First-principles data

| formula | symmetry | case | method | remark | result |
|---|---|---|---|---|---|
| HfGeSe (100) | No. 129 | 7.4 Å film | HSEsol+SOC | - | electron affinity (EA) 4.49 eV |
| Zn2Cu4Y | No. 139 | - | HSE | doubtful: it includes the strain energy of another functional's geometry | heat of formation -0.23 eV atom⁻¹ |
| L12-ordered Cu3Ag (111) | - | 4.3 Å film | MS-B86bl | - | mean density of states in a window of roughly ±0.2 eV centred on E_F 0.301 states/eV per atom |
| NiCo2Fe9Mn3 | No. 8 | - | HSEsol | - | net magnetic moment μ 2.67 μB/atom |
| GaZn2Sc3 (11-20) | No. 164 | 7.0 Å film | GGA-PBEsol | - | electron work function 3.97 eV |
| Pd5Y2Ge2 | No. 123 | - | MS-PBEl | - | calculated band gap 0.00 eV |
| Pd2ZrSi2 (010) | No. 36 | 11.2 Å film | HSE | - | mean density of states in a window of roughly ±0.2 eV centred on E_F 0.347 states/eV per atom |
| Pt4AuSn | P21/m | (001) surface, 13.8 Å film | HSE | doubtful: it includes the strain energy of another functional's geometry | E_surf 1.17 J m⁻² |
| Ga3AlSb4O16 | No. 5 | - | HSE | - | calculated band gap 3.36 eV |
| SnAg5Se6 (010) | No. 12 | 5.8 Å film | LDA | - | mean density of states in a window of roughly ±0.2 eV centred on E_F 0.506 states/eV per atom |
| Y3GeTe2 (100) | No. 71 | 6.3 Å film | r²SCAN | - | E_surf 1.15 J m⁻² |
| WTaS4 | No. 187 | - | r2SCAN+D3(BJ) | - | cell length a 3.246 Å; unit-cell parameter c 12.29 Å |